DFT results

Task: estimate the SevenNet-0 (machine-learned potential) result for ordered Hf0.5Zr0.5TiCN [C2/m].
Answer: cell volume per atom 11.3 Å^3/atom